Computed values

crystal	system	theory	remark	result
hydroxylated α-cristobalite SiO2(101) with 4.9 single silanols per nm²	reaction O-HfI3* + H2O + H2O → O-HfI2(OH)* + HI + H2O (co-reactant's ligand exchange; following O-H* + HfI4 → O-HfI3* + HI; the grafted Hf is bonded to one O and one OH of the surface), 1.63 nm² supercell	r2SCAN+rVV10	this method missed its lab check on barriers; the saddle covers only part of the step; the saddle may be that of another motion	surface reaction barrier from the adsorbed reactant, E_act 1.02 eV; transition-state energy relative to the separated reactants -0.83 eV; effective energy barrier including the desorption step (largest climb from any state to any later state) 1.90 eV
H-terminated Si(110) (one H per surface Si atom)	etch step (*Si)(*SiH)2SiH + HF(g) → (*SiH)2SiHF + *SiH (HF breaking the Si-Si back bond), cell area 1.25 nm²	HSE06-D3(BJ)//r2SCAN+rVV10 with a CCSD(T) cluster correction	r2SCAN+rVV10 missed its lab check on barriers	E(TS) − E(adsorbed reactants) 2.16 eV; transition-state energy relative to the separated reactants 2.06 eV; reverse barrier 2.61 eV